Computed values

| compound | space group | case | method | energy relative to the unstrained structure [meV per atom] | average in-plane normal stress (+ tensile, − compressive) [GPa] |
|---|---|---|---|---|---|
| ordered Sc0.75In0.25N | R-3m | +1.6% equibiaxial strain in (0001) | PET-MAD-S 1.6 (machine-learned potential) | 8.251 | 6.926 |